Simulation summary

Sc2Zr2O7 in C2/m, (010) surface, 8.9 Å film by rSCAN => ionization potential 7.18 eV
Nb2CSe2 in P-3m1, neutral C interstitial, 35-atom cell by r2SCAN+rVV10 => largest shift of a host atom 0.653 Å
Ti2ZnN in Cmcm, (001) slab, 6.2 Å film by MS-B86bl => density of states within about 0.2 eV of the Fermi level 0.702 states/eV per atom
kesterite Cu2ZnSnSe4 in I-4, point defect Rh_Cu (site 2 of 2), 1 in 10 by HSE06 (remark: doubtful: this method may have relaxed the cell to another structure than the given one) => substitution energy 1.59 eV
MnIrCoAl in F-43m, neutral point defect V_Ir, 32-atom cell, from the pure elements by PBEsol => formation energy 2.00 eV
SrLiBiTe3 in P21/m by HSE06 => formation energy -1.00 eV/atom
V3W in Fm-3m, (110) slab, 10.6 Å film by HSE06 => work function 4.94 eV
SrMg2In6 in Immm, neutral point defect V_In (5-fold site), 36-atom cell, from the pure elements by r2SCAN+D3(BJ) (remark: doubtful: a label or description may not fit the structure that was computed) => formation energy 0.87 eV